First-principles data

ZnMoF₆ (zinc molybdenum fluoride), two-dimensional structure
functional: PBEsol
electron affinity: 5.81 eV

LiBaPO4 [Cc], N substituting for O (site 2 of 4), 1 in 24
functional: DD-RSH-CAM
computed HOMO-LUMO energy gap ΔE_HL: 5.452 eV
total spin moment per cell: 1 μ_B
largest atomic spin magnetic moment: 0.578 μ_B

TiPdGe (titanium palladium germanide) [P6₃mc, No. 186]
functional: r2SCAN
a-axis length: 4.190 Å
cell length c: 6.313 Å
theoretical density: 7.853 g/cm³
mean NN distance: 2.555 Å
closest atom–atom distance: 2.498 Å

intermetallic Sr₃Bi₂ [R-3c, No. 167], Se-on-Bi substitution (SeBi), substitution level 1/12
functional: r²SCAN+D3(BJ)
remark: doubtful: the moment doesn't fit the electron count, so bands are partly filled on this k-mesh
total spin moment per cell: 0.778 μ_B
largest atomic spin magnetic moment: 0.030 μ_B

Ti3Ga [Pm-3m], (111) surface, 6.9 Å film
functional: r2SCAN
density of states within about 0.2 eV of the Fermi energy: 1.731 states/eV per atom

TiHf₄NbC₆ (titanium hafnium niobium carbide) [P3m1, No. 156]
functional: LDA
density of states within about 0.4 eV of the Fermi energy: 0.214 states/eV per atom

Tl2PbZrS4 [C2/c], neutral Zr-on-Pb antisite, 32-atom cell, from the pure elements
functional: PBEsol
formation enthalpy: -1.18 eV

Zn₈CdSe₉ (zinc cadmium selenide) [Cm, No. 8], two solute atoms near each other
functional: HSE06
a-axis length: 7.036 Å
lattice constant b: 12.19 Å
cell length c: 20.10 Å
closest separation of the Cd atom pair: 4.062 Å

intermetallic Ca₂AgIn (001) [Pmma, No. 51], 10.5 Å thick layer
functional: PBEsol
mean NN distance: 3.143 Å
distance between the top and bottom atomic planes of the slab: 8.160 Å
closest atom–atom distance: 3.079 Å

CdI2-type HfS₂, Gd-on-Hf substitution (GdHf), substitution level 1/9
functional: rVV10+SOC
remark: doubtful
total spin moment per cell: 6.909 μ_B
largest atomic spin magnetic moment: 6.699 μ_B
maximum absolute local orbital moment: 0.031 μ_B

Y₅Ge₃ (yttrium germanide) [P6₃/mcm, No. 193], K-on-Y substitution (KY) (8-fold site), substitution level 1/20
functional: MACE-MPA-0 (machine-learned potential)
substitution energy: 2.22 eV

ordered Hf₀.₅Ti₀.₅Te₂ (110) [Imma, No. 74], 11.0 Å thick layer
functional: r2SCAN
γ_surf: 0.36 J m-2

intermetallic Sc₂Pd₂Pt₂Zn₃ [Cm, No. 8]
functional: rSCAN
density of states within about 0.4 eV of the Fermi energy: 0.324 states/eV per atom

intermetallic Y₃Ru₂Au (110) [P4/mmm, No. 123], 9.6 Å thick layer
functional: r2SCAN
density of states within about 0.2 eV of the Fermi energy: 0.777 states/eV per atom

TiS (titanium sulfide) [P-6m2, No. 187], vanadium-on-Ti substitution, substitution level 1/18
functional: HSE12s
density of states within about 0.4 eV of the Fermi energy: 0.171 states/eV per atom

CaAg2ZnF8 [C2/m]
functional: r²SCAN+SOC
density of states within about 0.4 eV of the Fermi energy: 0.409 states/eV per atom

Zr₃GaC (zirconium gallium carbide) [Cmcm, No. 63]
functional: HSE06
E_f: -0.81 eV atom⁻¹

SrCuMnGe2 [I-4m2]
functional: HISS
magnetic moment: 0.81 μB/atom

Pb3O4 [Pbam], Na substituting for Pb (site 1 of 2), 1 in 12
functional: HSE06
computed widest gap in the density of states around E_F: 1.288 eV
computed HOMO-LUMO energy gap ΔE_HL: 0.000 eV
measured: undoped Pb3O4 (P42/mbc): band gap = 2.1 eV (diffuse reflectance spectroscopy)

Sr2Ni3 [Immm]
functional: HISS
density of states within about 0.2 eV of the Fermi energy: 0.412 states/eV per atom

MgNi₂P₂ (magnesium nickel phosphide) [I4/mmm, No. 139]
functional: AM05
density of states within about 0.4 eV of the Fermi energy: 0.433 states/eV per atom

NbPd5Ag2 [I4/mmm]
functional: vdW-DF3-opt2
density of states within about 0.4 eV of the Fermi energy: 0.490 states/eV per atom

intermetallic Pt₅Ni₇ (001) [C2/m, No. 12], 16.4 Å thick layer
functional: HISS
remark: doubtful: the cells may be in different spin or electronic states, so their differences needn't come from the stated change
magnetic moment: 0.74 μB/atom

intermetallic LaAu₅ [P6/mmm, No. 191], Zn-on-Au substitution (ZnAu) (6-fold site), 10% Zn doping
functional: r2SCAN
a-axis length: 5.660 Å
cell length c: 4.513 Å
average nearest-neighbor distance at the 6-coordinate dopant site: 2.724 Å
per-atom volume change ΔV/V_0: -1.077 %